Formula & Space group & Functional & Result & measured \\
\hline
W5Si3 & I4/mcm & r²SCAN & mean linear thermal expansion (100 K) 4.1 ppm/K; mean linear thermal expansion (200 K) 6.0 ppm/K; mean linear thermal expansion (300 K) 6.6 ppm/K; mean linear thermal expansion (400 K) 7.0 ppm/K; mean linear thermal expansion (500 K) 7.1 ppm/K; mean linear thermal expansion (700 K) 7.3 ppm/K & - \\
Ba(BF$_{4}$)$_{2}$ (barium tetrafluoroborate) & C2/m, monoclinic & r²SCAN & mean linear thermal expansion (100 K) 19.9 ppm/K; mean linear thermal expansion (200 K) 24.0 ppm/K; mean linear thermal expansion (300 K) 25.0 ppm/K; mean linear thermal expansion (400 K) 26.0 ppm/K & - \\
MgHgZn$_{2}$Se$_{4}$ & I$\bar{4}$2m, tetragonal & r2SCAN+rVV10 & mean linear thermal expansion (100 K) 1.9 ppm/K; mean linear thermal expansion (200 K) 4.8 ppm/K; mean linear thermal expansion (300 K) 5.7 ppm/K; mean linear thermal expansion (400 K) 6.0 ppm/K; mean linear thermal expansion (500 K) 6.1 ppm/K; mean linear thermal expansion (700 K) 6.3 ppm/K & - \\
scheelite strontium tungstate & - & r²SCAN & mean linear thermal expansion (100 K) 7.5 ppm/K; mean linear thermal expansion (200 K) 10.7 ppm/K; mean linear thermal expansion (300 K) 11.8 ppm/K; mean linear thermal expansion (400 K) 12.4 ppm/K; mean linear thermal expansion (500 K) 12.7 ppm/K; mean linear thermal expansion (700 K) 13.0 ppm/K & linear thermal expansion coefficient 10.5 10⁻⁶/K (scheelite, single crystal, along a) \\
CuBS$_{2}$ & I$\bar{4}$2d, tetragonal & r²SCAN & mean linear thermal expansion (100 K) 3.5 ppm/K; mean linear thermal expansion (200 K) 6.8 ppm/K; mean linear thermal expansion (300 K) 8.6 ppm/K; mean linear thermal expansion (400 K) 9.5 ppm/K; mean linear thermal expansion (500 K) 10.0 ppm/K; mean linear thermal expansion (700 K) 10.4 ppm/K & - \\
SrAu$_{3}$In$_{3}$ & Pmmn, orthorhombic & r²SCAN & mean linear thermal expansion (100 K) 15.8 ppm/K; mean linear thermal expansion (200 K) 17.7 ppm/K; mean linear thermal expansion (300 K) 18.2 ppm/K; mean linear thermal expansion (400 K) 18.3 ppm/K; mean linear thermal expansion (500 K) 18.4 ppm/K; mean linear thermal expansion (700 K) 18.5 ppm/K & - \\
W$_{3}$MoSe$_{8}$ & P$\bar{6}$m2, hexagonal & r2SCAN+rVV10 & mean linear thermal expansion (100 K) 5.4 ppm/K; mean linear thermal expansion (200 K) 7.2 ppm/K; mean linear thermal expansion (300 K) 7.7 ppm/K; mean linear thermal expansion (400 K) 7.9 ppm/K; mean linear thermal expansion (500 K) 8.0 ppm/K; mean linear thermal expansion (700 K) 8.1 ppm/K & - \\
chalcopyrite InGaAs$_{2}$ & - & r2SCAN+rVV10 & mean linear thermal expansion (100 K) 2.7 ppm/K; mean linear thermal expansion (200 K) 5.1 ppm/K; mean linear thermal expansion (300 K) 5.8 ppm/K; mean linear thermal expansion (400 K) 6.1 ppm/K; mean linear thermal expansion (500 K) 6.2 ppm/K; mean linear thermal expansion (700 K) 6.4 ppm/K & - \\
L10 iron platinum & P4/mmm, tetragonal & r²SCAN & mean linear thermal expansion (1000 K) 12.3 ppm/K & - \\
jimboite (manganese orthoborate) & - & r2SCAN+U & mean linear thermal expansion (100 K) 4.0 ppm/K; mean linear thermal expansion (200 K) 7.6 ppm/K; mean linear thermal expansion (300 K) 8.9 ppm/K; mean linear thermal expansion (400 K) 9.6 ppm/K; mean linear thermal expansion (500 K) 10.0 ppm/K; mean linear thermal expansion (700 K) 10.5 ppm/K & - \\
BaZn$_{2}$Si$_{2}$ & I4/mmm, tetragonal & r²SCAN & mean linear thermal expansion (100 K) 10.4 ppm/K; mean linear thermal expansion (200 K) 14.3 ppm/K; mean linear thermal expansion (300 K) 15.4 ppm/K; mean linear thermal expansion (400 K) 15.8 ppm/K; mean linear thermal expansion (500 K) 16.1 ppm/K; mean linear thermal expansion (700 K) 16.3 ppm/K & - \\
CrNb$_{4}$S$_{8}$ & P6$_{3}$/mmc, hexagonal & r²SCAN & mean linear thermal expansion (1000 K) 10.3 ppm/K & - \\